HSEsol run on ordered Mg0.5Cd0.5S0.5Te0.5 (P3m1, No. 156), uniaxial strain ∥ [0001]: +1% finished: calculated VBM–CBM gap = 1.43 eV